First-principles data

Within r²SCAN, CuZnF6 [P-31c] is found to have a Cu 3d projected DOS at the Fermi level (states/eV per Cu atom) of 0.45, a Zn 3d projected DOS at the Fermi level (states/eV per Zn atom) of 0.23 and a F 2p projected DOS at the Fermi level (states/eV per F atom) of 0.23.